DFT results

Crystal  Space group  System  Theory  Remark  Result  experimental value
alpha′-Ag3In  Pm-3m  Ru substituting for Ag, 1 in 24  r2SCAN+D3(BJ)  doubtful  substitution energy E_sub 1.01 eV  -
Cs6Sn2BiSb5  P1  -  DFT (PBEsol)  doubtful: it relaxed to a cell whose proportions differ from the given one's by over 8%  enthalpy of formation -0.39 eV/atom  -
YAuOSe  Cmme  S on the O site (S_O), 1 out of 8  optB88-vdW  doubtful: it includes the strain energy of another functional's geometry  substitution energy E_sub 4.47 eV  -
monoclinic NbTe2  C2/m  Mg substituting for Nb (site 2 of 2), 1 in 9  DFT (r2SCAN)  -  DOS within ~0.4 eV of EF 0.513 states/eV per atom  -
Ru3RhAl4  P4/mmm  Sn on the Al site (Sn_Al) (next to 4 Rh and 4 Ru), 1 out of 16  DFT (PBEsol)  doubtful  DOS within ~0.4 eV of EF 0.556 states/eV per atom  -
AgI (silver iodide)  P63mc  neutral I-site vacancy (V_I) (site 2 of 2), in the iodine-rich limit, using a cell of 32 atoms  r2SCAN+D3(BJ)  -  formation enthalpy 3.08 eV  -
Li9BiSb2  Immm  (001) surface plane, 13.9 Å thick layer  HISS+SOC  -  electron affinity χ 2.59 eV  -
Ca3Ag2Al9  C2/m  -  rSCAN  -  DOS within ~0.4 eV of EF 0.241 states/eV per atom  -
LaCu2Zn4  I4/mmm  (101) surface plane, 8.0 Å thick layer  hybrid DFT (HSE06)  -  DOS within ~0.2 eV of EF 0.450 states/eV per atom  -
Hf4Ti8Bi3Sb  Cm  -  DFT (r2SCAN)  -  DOS within ~0.4 eV of EF 0.743 states/eV per atom; E_mix (ref. HfTi2Sb and HfTi2Bi, both Cmcm) 1.913 meV/atom  -
TaNO  C2/m  Ir on the Ta site (Ir_Ta) (next to 3 N and 3 O), 1 out of 12  r2SCAN+rVV10  -  net spin magnetization integrated over the cell 2 Bohr magnetons; largest atomic spin magnetic moment 0.729 Bohr magnetons  -
Hf5C4N  C2/m  neutral N-on-C antisite (site 2 of 2), 30-atom cell, from the pure elements  DFT (r2SCAN)  -  formation enthalpy -1.72 eV  -
pseudo-hollandite TlCr5Se8  -  neutral Se-site vacancy (V_Se) (site 4 of 4), supercell size: 28 atoms, reference: pure elements  DFT-LDA  doubtful: it includes the strain energy of another functional's geometry  formation enthalpy 2.44 eV  -
LaNiO6I  P312  (11-20) surface plane, 10.4 Å thick layer  SOGGA  doubtful: it includes the strain energy of another functional's geometry  surface energy 0.78 J m-2  -
CaLaPt4  F-43m  neutral Ca-site vacancy (V_Ca), periodic cell with 24 atoms  DFT (PBEsol)  -  DOS within ~0.4 eV of EF 0.598 states/eV per atom  -
Ag2CdGeS4  Pmn21  Re on the Ge site (Re_Ge), 1 out of 4  DFT (PBEsol)  -  net spin magnetization integrated over the cell 1.074 Bohr magnetons; largest atomic spin magnetic moment 0.472 Bohr magnetons  -
Pb5Sn2S5Se2  Cm  Bi substituting for Pb (site 1 of 5), 1 in 15  hybrid DFT (HSE06)  -  substitution energy E_sub 1.10 eV  -
Fe4PtNi3  P4/mmm  Zn on the Ni site (Zn_Ni) (site 1 of 3), 1 out of 12  DFT (r2SCAN)  -  unit-cell parameter a 3.625 Å; c-axis length 7.289 Å; average bond length at the dopant site (12 nearest neighbors) 2.563 Å; ΔV/V (per-atom volumes) 0.764 %  -
Mo2RhPt  P4/mmm  neutral Pt-on-Mo antisite, 32-atom cell, from the pure elements  rev-vdW-DF2  doubtful: it includes the strain energy of another functional's geometry  formation enthalpy 0.16 eV  -
MgScAu4Zn2  R-3m  neutral antisite Au on the Zn sublattice (Au_Zn), periodic cell with 32 atoms  optB88-vdW  -  DOS within ~0.4 eV of EF 0.341 states/eV per atom  -
Ba2ZnO3  C2/c  -  DFT-LDA  -  calculated largest gap near EF 2.771 eV; calculated E_gap (HOMO-LUMO) 2.771 eV  -
matlockite-type BaFI  -  (100) surface plane, 13.8 Å thick layer  DFT (PBEsol)  -  calculated direct gap Eg,dir 3.759 eV  -
BaIr2Sn2  Fddd  (010) surface plane, 5.8 Å thick layer  DFT (PBEsol)  -  surface energy 1.02 J m-2  -
Ti3C2N  Immm  -  SevenNet-0 (machine-learned potential)  without LO-TO splitting  ω_max(Γ) 607 cm^-1  -
LiZrRhPb  F-43m  -  DFT (PBEsol)  -  lowest optical phonon frequency at Γ (imaginary shown as negative) 148.2 cm^-1  -
Ag2CdSiS3Te  Cm  -  PET-OMat-S (machine-learned potential)  -  lowest optical phonon frequency at Γ (imaginary shown as negative) 33.71 cm^-1  -
CaNi2P2O8  R-3  Ba substituting for Ca, 1 in 4  DFT (r2SCAN)  -  substitution energy E_sub -0.85 eV  -
brownmillerite-type dicalcium aluminate  -  Pd on the Ca site (Pd_Ca), with 6.25% palladium  hybrid DFT (HSE06)  -  calculated largest gap near EF 2.761 eV; calculated E_gap (HOMO-LUMO) 2.761 eV; net spin magnetization integrated over the cell 2 Bohr magnetons; largest atomic spin magnetic moment 1.369 Bohr magnetons  -
YGe3  Cmcm  (100) surface, 4.0 Å film  DFT (PBEsol)  doubtful  DOS within ~0.2 eV of EF 0.579 states/eV per atom  -
MgCo4Ge6  I-42m  (001) surface plane, 12.9 Å thick layer  DFT-LDA  -  calculated energy band gap 0.00 eV  -
Ag7Cu3  P4/mmm  (110) surface plane, 6.0 Å thick layer  r2SCAN+rVV10  -  workfunction 4.42 eV  -
rock-salt potassium bromide  -  (001) surface plane, 9.8 Å thick layer  PBEsol+D3(BJ)  -  ionization potential 5.72 eV  KBr (Fm-3m): ionisation energy 8.37 eV (photoelectric threshold)